When LiSiB6 (space group Cmce) is calculated with r²SCAN, the E<sub>f</sub> is -0.23 eV/atom.
When MnCu<sub>2</sub>F<sub>8</sub> (space group Fmm2) is calculated with r2SCAN+U, the E<sub>f</sub> is -2.08 eV/atom.
We ran r2SCAN+rVV10 on PmNaBr<sub>4</sub> (space group P2/m) and found that its E<sub>f</sub> is -1.99 eV/atom.
We ran r²SCAN on In<sub>4</sub>Au<sub>4</sub>Cu (space group I-42m) and found that its E<sub>f</sub> is -0.17 eV/atom.